DFT results

| Formula | Symmetry | Case | Theory | Remark | Effective mass of electrons [m_e] |
|---|---|---|---|---|---|
| gallium aluminum phosphide GaAl7P8 | No. 6 | uniaxial [010] strain of +2%, laterally clamped | optB88-vdW | - | 0.32 |
| SnGe3Se4 | - | sheet, -1.6% biaxial strain in its plane | rSCAN | doubtful: it relaxed to a cell whose proportions differ from the given one's by over 8% | 0.40 |